First-principles data

Sc(C₂H₅)Cl₂(a) → ScCl₂(a) + C₂H₅(a), Al₃Sc(111), Al/Sc termination / RPBE//rev-vdW-DF2 (remark: a stray imaginary mode, so a lower structure may lie near) / activation barrier from the adsorbed reactant: 0.61 eV
reaction Ru(CH3NC(CH3)NCH2)(Me-amd)(CO)2* → Ru(Me-amd)(CO)2* + CH3NC(CH3)NCH2* on Ru(10-11), Me-amd: N,N'-dimethylacetamidinate / rev-vdW-DF2 (remark: this method missed its lab check) / activation barrier from the adsorbed reactant: 0.10 eV
reaction NiCp2* → Ni(cyclo[CCHCHCHCH])(Cp)* + H* on Ni/Si-terminated NiSi(111) / optB88-vdW//rev-vdW-DF2 (remark: the same calculation in rev-vdW-DF2 missed its lab check) / activation barrier from the adsorbed reactant: 0.99 eV / energy of the transition state relative to the gas-phase reactant: -0.92 eV
the reaction SiCl2(CH3)2* → SiCl(CH3)2* + Cl* on Cu(111) / RPBE//rev-vdW-DF2 (remark: the reactant is unbound in this method, so this means little) / activation barrier from the adsorbed reactant: 1.35 eV
reaction hfac* → CF2C(O)CHC(CF3)O* + F* on Al-terminated θ-CuAl2(001), hfac: hexafluoroacetylacetonate / optB88-vdW//rev-vdW-DF2 (remark: the same calculation in rev-vdW-DF2 missed its lab check; the surface itself rearranges) / activation barrier from the adsorbed reactant: 0.46 eV
the reaction CoH(PF3)* → Co(PF3)* + H* on Al/Co-terminated CoAl(110) / optB88-vdW//rev-vdW-DF2 (remark: the same calculation in rev-vdW-DF2 missed its lab check; a ligand is bound by another atom than usual; the program warned about an electronic state) / activation barrier from the adsorbed reactant: 0.16 eV
the reaction TiI3* → TiI2* + I* on N/Ti-terminated TiN(100) / RPBE//rev-vdW-DF2 (remark: the saddle has no imaginary mode on a rigid slab) / activation barrier from the adsorbed reactant: 0.54 eV
opening of the adsorbed cyclo[CCCHCHCH] ring into CHCHCHCC* on Al-terminated Al₃Ta(110) / rev-vdW-DF2 (remark: this method missed its lab check) / activation barrier from the adsorbed reactant: 1.46 eV
dissociation of adsorbed HCl into adsorbed Cl and H on Mo(110) with 10.7 preadsorbed O atoms per nm², 1.12 nm² cell / RPBE//rev-vdW-DF2 (remark: an adsorbed state may be short-lived; the layer has a lower arrangement that the search missed; the saddle is mainly another motion than the bond's breaking) / activation barrier from the adsorbed reactant: 0.44 eV
the reaction HCN* → CH* + N* on Co(0001) / optB88-vdW//rev-vdW-DF2 (remark: the same calculation in rev-vdW-DF2 missed its lab check) / activation barrier from the adsorbed reactant: 1.20 eV / energy of the transition state relative to the gas-phase reactant: -0.55 eV
the reaction Ti(CH3)2Cp2* → Ti(CH2)(CH3)Cp2* + H* on Si-terminated TiSi(210) (axes b < c < a) / RPBE//rev-vdW-DF2 (remark: the barrier may be too low, as DFT didn't follow the whole path; the reactant is unbound in this method, so this means little) / activation barrier from the adsorbed reactant: 1.30 eV
(CH₃)₂NNH₂* dissociation into N(CH₃)₂* and NH₂* on Ir(111) / optB88-vdW//rev-vdW-DF2 (remark: the same calculation in rev-vdW-DF2 missed its lab check) / activation barrier from the adsorbed reactant: 0.17 eV / energy of the transition state relative to the gas-phase reactant: -1.66 eV
elementary step CH₃CHCHC* + * → CH₂CHCHC* + H* on Rh(211) / r2SCAN+rVV10//rev-vdW-DF2 (remark: the same calculation in rev-vdW-DF2 missed its lab check; the slab's lower magnetic state isn't used) / activation barrier from the adsorbed reactant: 0.24 eV
decomposition of adsorbed cyclo[C(CH₂CH₃)(SiCl₂)CHCHCHCH] to surface-bound ethylcyclopentadienyl and SiCl₂ on the silicon-terminated (011) face of IrSi (lattice constants b < a < c) / RPBE//rev-vdW-DF2 / activation barrier from the adsorbed reactant: 0.84 eV
Ti(CH₃)* -> Ti(CH₂)* + H* on γ-TiAl(110) with Al termination / rev-vdW-DF2 (remark: this method missed its lab check; the barrier may be too low, as DFT didn't follow the whole path) / activation barrier from the adsorbed reactant: 0.79 eV
the reaction CH3C(CH3)NC(CH3)N* → CH3C(CH2)NC(CH3)N* + H* on Al/Ni-terminated NiAl(110) / RPBE//rev-vdW-DF2 / activation barrier from the adsorbed reactant: 0.84 eV
the reaction CH3NH* → CH2NH* + H* on Al/Ir-terminated IrAl(110) / rev-vdW-DF2 (remark: this method missed its lab check) / activation barrier from the adsorbed reactant: 0.63 eV
the reaction C2H4* → CH2CH* + H* on Mo/N-terminated β-Mo2N(001) / optB88-vdW//rev-vdW-DF2 (remark: the same calculation in rev-vdW-DF2 missed its lab check) / activation barrier from the adsorbed reactant: 0.59 eV / energy of the transition state relative to the gas-phase reactant: -0.82 eV
SiIOC(CH₃)(CHC(CH₃)(O))* → acac* + SiI* on the Si-terminated NiSi₂(111) surface, acac: acetylacetonate / optB88-vdW//rev-vdW-DF2 (remark: the same calculation in rev-vdW-DF2 missed its lab check) / activation barrier from the adsorbed reactant: 1.21 eV
Al(N(CH₃)₂)3F* → Al(N(CH₃)₂)2F* + N(CH₃)₂* on the Al/Rh-terminated RhAl(110) surface / RPBE//rev-vdW-DF2 (remark: DFT didn't follow the whole path) / activation barrier from the adsorbed reactant: 0.42 eV
the reaction CHNH* → CH* + NH* on Ni(111) / r2SCAN+rVV10//rev-vdW-DF2 (remark: the same calculation in rev-vdW-DF2 missed its lab check) / activation barrier from the adsorbed reactant: 0.90 eV
reaction Ru(cyclo[C(CHCH3)CHCHCHCH])* → Ru* + cyclo[C(CHCH3)CHCHCHCH]* on Al-terminated RuAl(100) precovered with 7.4 Al per nm², 1.07 nm² cell / r2SCAN+rVV10//rev-vdW-DF2 (remark: the same calculation in rev-vdW-DF2 missed its lab check on clean surfaces' barriers; a lower path, on which other bonds change too, may exist; only an estimate, as no saddle converged) / activation barrier from the adsorbed reactant: 2.33 eV
the reaction SiCl3OC(CH3)(CHC(CH3)(O))* → SiCl2OC(CH3)(CHC(CH3)(O))* + Cl* on Ru/Si-terminated CsCl-type RuSi(110) / r2SCAN+rVV10//rev-vdW-DF2 (remark: the same calculation in rev-vdW-DF2 missed its lab check; a lower, chelated state may have been missed) / activation barrier from the adsorbed reactant: 0.72 eV
CH₃CHCH* dissociation to CH₂CHCH* and H* on C54-phase TiSi₂(131) with mixed Si/Ti termination (indexed with a < b < c) / RPBE//rev-vdW-DF2 / activation barrier from the adsorbed reactant: 0.37 eV